{"compound": "Au2Pb", "space_group": "Fd-3m", "system": "+1.2% biaxial strain in the (110) plane", "method": "DFT (LDA)", "remark": "without LO-TO splitting", "top optical phonon [cm-1]": 206}
{"compound": "Al₆P₅N", "space_group": "P31m, #157", "system": "+2.4% biaxial strain in the (0001) plane, other dimensions held", "method": "LAK", "calculated band gap [eV]": 2.32}